Ga-Zn-O in the amorphous phase (Ga:Zn at. ratio 2:1), O atom (of those within 4 Å) whose 1s level changes most at an O vacancy (charge 0) by LAK with a full core hole on r2SCAN geometries (remark: such values missed their lab check; a learned potential made the glass; some sites include a lasting rearrangement of the glass) → centre of gravity of the oxygen K-edge absorption spectrum over 528–548 eV, with 1 eV broadening and calibration to the measured peak of ZnO, averaged across the 13 sites with 3 Ga as bonded neighbours 538.77 eV, spectral centroid E_c of the O K-edge absorption over 528–548 eV at 1 eV broadening, calibrated using the measured ZnO peak and averaged over the 3 sites with 1 Ga + 3 Zn coordination 538.39 eV, E_onset(defect) − E_onset(defect-free) for the O K edge of the same atom, averaged over 32 sites -0.33 eV, O K-edge XANES onset shift vs. the same atom without the defect (min of 32 sites) -1.08 eV, maximum signed shift among 32 sites of the O K-edge NEXAFS onset from that of the same atom in the defect-free cell 0.54 eV, 1σ(ΔE_onset) for O K-edge absorption over 32 sites 0.41 eV